{"compound": "monoclinic AgP3Se6", "space_group": "No. 5", "method": "r2SCAN+rVV10", "stiffness coefficient c11 [GPa]": 82.8, "stiffness coefficient c12 [GPa]": 27.1, "stiffness coefficient c13 [GPa]": 7.8, "stiffness coefficient c22 [GPa]": 42.0, "stiffness coefficient c23 [GPa]": 9.2, "stiffness coefficient c33 [GPa]": 33.3}